Calculated properties

[DFT (PBEsol)] BaCuIn5 [P4/mmm, #123]: average volume per atom = 25.4 Å3/atom
[DFT (PBEsol)] HfSn2 [I4/mcm, #140]: average volume per atom = 24.5 Å3/atom